Computed values

- Fe₄NiPd₄ in I4/mmm, (001)-oriented surface, 3.6 Å film: r²SCAN+rVV10 work function 4.54 eV